PtNi3GeSi3 (Pm), +1.6% biaxial strain in the (001) plane, other dimensions held by GGA-PBE → density of states within about 0.2 eV of the Fermi energy 0.327 states/eV per atom, strain energy per atom 7.336 meV/atom, mean in-plane stress (negative in compression) 5.472 GPa
platinum nickel silicide Pt3NiSi4 (Pm) by GGA-PBE → density of states within about 0.2 eV of the Fermi energy 0.262 states/eV per atom
tetragonal WSi2 (I4/mmm), -3.6% uniaxial strain along [001], other dimensions held by r²SCAN+SOC → density of states within about 0.2 eV of the Fermi energy 0.068 states/eV per atom
gamma-titanium monoaluminide, at the lattice parameters of TiGa by GGA-PBEsol → density of states within about 0.2 eV of the Fermi energy 0.884 states/eV per atom, Fermi-surface average of vF 3.736 10⁵ m/s, Hill-averaged shear modulus GH 76.12 GPa, isotropic Young's modulus in the Voigt–Reuss–Hill (VRH) scheme 193.8 GPa, C11 231.4 GPa, C12 78.75 GPa [experiment: unstrained TiAl (γ, P4/mmm): shear modulus 75.7 GPa (298 K), Young's modulus 175 GPa]
TaNb3C2N2 (Pmm2), +1.5% biaxial strain in the (001) plane by BLYP → density of states within about 0.2 eV of the Fermi energy 0.602 states/eV per atom, strain energy per atom 10.10 meV/atom, mean in-plane stress (negative in compression) 8.866 GPa
beta-Sn (I41/amd), -2% biaxial strain in the (001) plane by revTPSS → density of states within about 0.2 eV of the Fermi energy 0.440 states/eV per atom, Fermi-surface average of vF 13.17 10⁵ m/s
VMnZn6 intermetallic (P4/mmm), -2.4% biaxial strain parallel to (001) by GGA-PBEsol (remark: doubtful) → density of states within about 0.2 eV of the Fermi energy 0.423 states/eV per atom, spin polarization ratio near the Fermi energy 5.02 %, largest atomic spin magnetic moment 2.253 Bohr magnetons, strain energy per atom 10.10 meV/atom, mean in-plane stress (negative in compression) -5.001 GPa
CrMn2Sn (Fm-3m), on the lattice of WMn2Sn by GGA-PBE (remark: doubtful: the cells may be in different spin or electronic states, so their differences needn't come from the stated change) → density of states within about 0.2 eV of the Fermi energy 1.662 states/eV per atom, Fermi-surface average of vF 1.942 10⁵ m/s, spin polarization ratio near the Fermi energy -51.81 %, largest atomic spin magnetic moment 2.684 Bohr magnetons